Computed values

When the Mn<sub>Si</sub> defect in diamond cubic elemental silicon (Fd-3m, no. 227) (charge-state-specific ground-state geometry) is calculated with HSE (remark: a charge isn't stable at this strain), the change in defect formation energy at -2% biaxial strain in the (001) plane, most favorable orientation, charge state +1, Fermi level at the VBM is 145 meV.